Calculated properties

Task: estimate the r2SCAN+rVV10 with HSE06 band edges result for anti-Ruddlesden–Popper Ca₄Bi₂O(001) contacted by hexagonal Pr(0001) (remark: this method failed a lab check: a barrier's change between two metals on one substrate; 4f levels left out).
Answer: Schottky barrier Φn -0.09 eV and Schottky barrier Φp 1.02 eV

Q: What does r2SCAN+rVV10 with HSE06 band edges give for a cubic MgAl₂O₄(111)/wurtzite-derived Zn₂PN₃(100) junction?
A: The valence-band offset (MgAl₂O₄ minus Zn₂PN₃) is -1.14 eV and the conduction-band offset (MgAl₂O₄ minus Zn₂PN₃) is 1.92 eV.

Task: estimate the r2SCAN+rVV10 with HSE06 band edges result for a trigonal Ag₂BaS₂(0001)/cubic SrTiO₃(110) junction.
Answer: valence-band offset (Ag₂BaS₂ minus SrTiO₃) 1.71 eV and conduction-band offset (Ag₂BaS₂ minus SrTiO₃) 0.36 eV

Q: What does r2SCAN+rVV10 give for orthorhombic LaYO₃(001) with an orthorhombic Co₂Si(001) overlayer?
A: The shortest interatomic distance across the interface is 1.74 angstrom.

Task: estimate the r2SCAN+rVV10 result for α-SnWO₄(010) with a tetragonal TiSb₂(110) overlayer (remark: this method failed a lab check: work of separation).
Answer: work of separation 0.66 J/m²

Task: estimate the DFT (r2SCAN) result for the Ag₃W–amorphous ZrO₂ interface (remark: a learned potential made the glass).
Answer: Φm,vac (separated metal slab) 4.101 eV and unrelaxed work of separation 0.850 J/m²

Task: estimate the r2SCAN+rVV10 result for monoclinic V₂O₅(001) with a cubic CdTe(110) overlayer.
Answer: work of separation 0.44 J/m², shortest interatomic distance across the interface 2.33 angstrom and interface dipole Δ -1.90 eV

Q: What does DFT (r2SCAN) give for P substituting for Si at the TiSi(010)/Si(110) interface (1.59 × 10¹⁴ atoms per square centimeter) (remark: the contact is strongly strained; an idealized interface; this method failed its lab check)?
A: The impurity energy at the interface relative to the Si interior is -1.07 eV, the E(solute at interface) − E(solute in bulk TiSi) is -0.12 eV and the solute partitioning energy from silicon into TiSi is -0.94 eV.

Q: What does r2SCAN+rVV10 give for tetragonal SnO₂(100) with an orthorhombic ScAlN₂(010) [wurtzite (10-10)] overlayer?
A: The work of separation is 3.27 J/m², the shortest interatomic distance across the interface is 2.18 angstrom and the interface dipole Δ is -3.08 eV.

Q: What does r2SCAN+rVV10 with HSE06 band edges give for an orthorhombic MgB₇(010)/cubic AgBr(100) junction?
A: The valence-band offset (MgB₇ minus AgBr) is 0.26 eV and the conduction-band offset (MgB₇ minus AgBr) is 0.47 eV.

Task: estimate the r2SCAN+rVV10 result for R-3m Y2C(0001) on F-43m ZnTe(110).
Answer: shortest interatomic distance across the interface 2.90 angstrom and interface dipole Δ -0.27 eV

Q: What does r2SCAN+rVV10 with HSE06 band edges give for a cubic Si(100)/cubic CdSe(100) junction?
A: The valence-band offset (Si minus CdSe) is 0.73 eV and the conduction-band offset (Si minus CdSe) is 0.45 eV.
Measurements on the interface of Si with CdSe find a valence band offset of 1.2 eV (Si's edge is the higher, photoemission) and a conduction band offset of 0.57 eV (in size, amorphous Si on cleaved CdSe, staggered gaps, photoemission).

Q: What does HSE06+SOC give for the GaN/In₀.₀₆₂₅Al₀.₅₆₂₅Ga₀.₃₇₅N heterojunction on a (10−10) GaN substrate?
A: The conduction-band offset (In₀.₀₆₂₅Al₀.₅₆₂₅Ga₀.₃₇₅N minus GaN) is 0.371 eV, the calculated bandgap of GaN is 3.222 eV and the calculated bandgap of In₀.₀₆₂₅Al₀.₅₆₂₅Ga₀.₃₇₅N is 3.812 eV.

Q: What does r2SCAN+rVV10 give for monoclinic Ga₂Se₃(010) with a cubic TaN(100) overlayer?
A: The shortest interatomic distance across the interface is 2.59 angstrom and the interface dipole Δ is -1.47 eV.

Q: What does r2SCAN+rVV10 give for a Ba(110) coating on BaSO₄(001) (baryte structure)?
A: The interface spacing is 2.44 angstrom.

Task: estimate the DFT (r2SCAN) result for As in place of Si at the interface of CoSi2(001) on Si(001), with half a plane of Co (1.69×10¹⁴ per cm²) (remark: a nearly equal site gives another shift; the contact is strongly strained; the reference site may not be converged; an idealized interface; this method failed its lab check).
Answer: impurity energy at the interface relative to the Si interior -0.71 eV, E(solute at interface) − E(solute in bulk CoSi₂) -0.96 eV and solute partitioning energy from silicon into CoSi₂ 0.26 eV